Computed values

compound; case; method; remark; ΔEB(Al 2p) relative to the perfect crystal [eV]
α-aluminium oxide; (N_O + Cu_i) complex, charge 0, atom: Al with 5 O at 1.83 to 2.17 Å and 1 N at 1.85 Å, 1.9 Å from the defect; PBEsol ΔSCF on r2SCAN geometries; such values missed their lab check, which had only other elements; -0.50